Ga dangling bond (backed by three N) with added H near the interface of SiO2 on the polar faces of Al0.25Ga0.75N, in Al0.25Ga0.75N, 0.5 Å from the metal-polar Al0.25Ga0.75N(0001)/SiO2 interface (no. 1) by HISS (remark: one site in one model; a lower structure may be missing; the passivant doesn't stay bonded at the defect; the defect moves or rebonds away from this site; not checked against measurements) -> defect passivation energy with a reservoir of H2 molecules and a mid-gap Fermi level in Al0.25Ga0.75N (negative for an exothermic reaction) -0.03 eV
SrNiIn4 (Cmcm), DFT-r2SCAN optimised structure, a0 < c0 < b0 by PBEsol + Boltzmann transport with a constant relaxation time (remark: the same calculation in r2SCAN missed its lab check on Hall coefficients for a constant mean free path) -> low-field ordinary Hall constant at 295 K for a field applied along the a direction (positive if hole-like) 0.152 ×10⁻¹⁰ m³/C, low-field Hall coefficient R0 for H ∥ b at T = 295 K 0.692 ×10⁻¹⁰ m³/C, RH (ordinary, B → 0, B ∥ c, T = 295 K, negative if electron-like) 3.15 ×10⁻¹⁰ m³/C, directionally averaged low-field Hall coefficient R0 at T = 295 K 1.33 ×10⁻¹⁰ m³/C
NH2NH adsorbed on the MeCp-precovered Ir(111) surface (1.2 MeCp/nm²), cell cross-section 1.61 nm^2 by rev-vdW-DF2 -> shortest N–Ir bond length between adsorbate and surface 2.10 Å, nitrogen–hydrogen bond length in the adsorbate 1.03 Å, internal N-N bond length of the adsorbate 1.45 Å
surface reaction Al(CH3)2Cl2* + TaCl4* ⟶ Ta(CH3)Cl4* + Al(CH3)Cl2* on the Al-terminated Al3Ta(110) slab by optB88-vdW//rev-vdW-DF2 (remark: the same calculation in rev-vdW-DF2 missed its lab check; the program warned about an electronic state; the saddle is only one stage's, and another may be higher; DFT didn't follow the whole path; further bonds break past the saddle) -> transition-state energy relative to the separately adsorbed reactants 2.22 eV